Simulation summary

We ran r2SCAN meta-GGA on a free-standing 2D crystal of GST124 and found that its IP is 5.03 eV.

Experimentally, unstrained Na2MoO4 (Fd-3m) has a refractive index of 1.714. When alpha-sodium molybdate (+1% biaxial strain in the (001) plane) is calculated with GGA-PBEsol, the wavenumber of the lowest-lying optical phonon at the Brillouin zone centre (negative if imaginary) is 108.1 cm⁻¹, the average electronic part of the relative permittivity is 2.922, the polarization-averaged long-wavelength refractive index is 1.710 and the Δn (n_e − n_o) is -0.006.

When Ti2ZrPb3O9 (No. 6) (-0.8% uniaxial strain along [001]) is calculated with GGA-PBEsol, the longest Ti bond length in the first coordination shell is 2.237 Å and the ⟨ε_⊥⟩ is 0.257 %.

We ran GGA-PBEsol on Ga3Al3P5As (P3m1) (+1% biaxial strain in the (0001) plane) and found that its length of lattice vector a is 3.909 Å, its c is 19.05 Å, its mass density is 3.425 g/cm^3, its nearest-neighbor distance averaged over all atoms is 2.380 Å, its min. Al–1NN distance is 2.375 Å and its longest Al bond length in the first coordination shell is 2.421 Å.

When baddeleyite titanium dioxide (+0.8% biaxial strain in the (001) plane) is calculated with GGA-PBE, the ΔE vs. the undeformed cell is 1.399 meV/atom and the average in-plane stress (tensile positive) is 2.769 GPa.

We ran GFN1-xTB (tight binding) on TiSi5C6 (P3m1) and found that its average volume per atom is 11.3 A^3/atom.

When WO3 (hexagonal, P6/mmm) is measured, the optical gap is 3.17 eV (nanostructure, hydrothermal nanosheet film grown with 20% ethanol, UV-Vis Tauc plot). We ran GGA-PBE on hexagonal WO3 (P6/mmm) (-3% biaxial strain in the (10-10) plane, other dimensions held) and found that its computed bandgap is 0.75 eV.

As measured, GeF2 (orthorhombic, P212121) has a density of 3.64 g/cm³ (298 K). We ran GGA-PBEsol on germanium difluoride (No. 62) and found that its mass density is 4.014 g/cm^3, its nearest-neighbor distance averaged over all atoms is 1.955 Å, its cell parameter along the b axis is 3.455 Å and its ⟨d⟩ from the Ge site to its 7 NNs is 2.445 Å.

We ran r2SCAN+rVV10 on BiGaNi2 (No. 26) and found that its DOS within ~0.2 eV of E_F is 0.316 states/eV per atom.

When Ba2ZrTiO6 (P4mm) (started as Cm) is calculated with PBE+U (remark: doubtful: it includes the strain energy of another functional's geometry), the structural energy difference relative to the P4mm form is 0.02 meV/atom.

When Ru3IrO8 (C2/m) (+0.75% biaxial strain in the (001) plane) is calculated with GFN1-xTB (tight binding), the average volume per atom is 10.8 A^3/atom.

We ran LDA (VWN) on VTa3C4 (No. 11) and found that its computed bandgap is 0.00 eV.